Simulation summary

[r2SCAN meta-GGA] HfZr3O8 (space group Pmmm), at 6 GPa (remark: doubtful): hole mass (harmonic mean over directions) = 0.706 m_e
[GGA-PBEsol] LaBiAl2O6 (space group #121), -1.5% uniaxial strain along [001], other dimensions held (remark: doubtful): hole mass (harmonic mean over directions) = 1.266 m_e
[PBEsol+D3] CuSbBr4 (space group P2/m) (remark: doubtful): hole mass (harmonic mean over directions) = 1.068 m_e
[DFT-LDA] PbCaSn2O6 (space group #123) (remark: doubtful): hole mass (harmonic mean over directions) = 1.674 m_e
[RPBE] Zn3SSeTe (space group #156): hole mass (harmonic mean over directions) = 0.232 m_e
[GGA-PBEsol] ferroelectric LiNbO3 (space group #161): hole mass (harmonic mean over directions) = 1.849 m_e
[GGA-PBE] BiSbS3 (space group #9): hole mass (harmonic mean over directions) = 1.328 m_e
[PW91] Sr3NAs (space group #62): hole mass (harmonic mean over directions) = 0.445 m_e
[PBE+D3(BJ)] Na5Cl4Br (space group #139) (remark: doubtful): hole mass (harmonic mean over directions) = 1.528 m_e
[optB88-vdW] Pd3Nb2S8 (space group #55): hole mass (harmonic mean over directions) = 0.783 m_e
[r2SCAN meta-GGA] cubic AgTaO3, -3% biaxial strain in the (001) plane: hole mass (harmonic mean over directions) = 0.886 m_e, energy relative to the unstrained cell = 41.64 meV/atom, mean in-plane stress, positive in tension = -18.53 GPa
[GGA-PBEsol] LuY2O4Cl (space group P4/mmm): hole mass (harmonic mean over directions) = 1.145 m_e
[r²SCAN+D4] In4TeSeS2 (space group #156): hole mass (harmonic mean over directions) = 0.321 m_e
[r2SCAN meta-GGA] MgHf2O5 (space group Cmcm), on the lattice of MgTi2O5 (remark: doubtful): hole mass (harmonic mean over directions) = 1.324 m_e
[PBE+D3(BJ)] Sb2Te3 (space group #62): hole mass (harmonic mean over directions) = 1.321 m_e; vs experiment: Sb2Te3 (R-3m): hole mass 0.34 m_e (lower valence band, pocket principal axis m2)
[GGA-PBE] Tl9Sb2AsS9 (space group #156), +1% biaxial strain in the (11-20) plane (remark: doubtful): hole mass (harmonic mean over directions) = 1.355 m_e